rhombohedral Al3 Ga2 In2 Sb7 in R3m by r²SCAN-L (remark: doubtful: it includes the strain energy of another functional's geometry) => formation energy -0.2 eV/atom
trigonal Co1 Ge4 in P3_121 by DFT-PBEsol => formation energy -0.1 eV/atom
monoclinic barium bismuth oxide in C2/m, at 3 GPa by DFT-HSE06 => calculated band gap 1.0 eV
orthorhombic Mo1 Re2 Te8 W1 in Imm2 by r²SCAN+rVV10 (remark: doubtful: the average over energy may be far from the value at the Fermi level itself, and can even change the other way) => density of states within about 0.4 eV of the Fermi level 0.525 states/eV per atom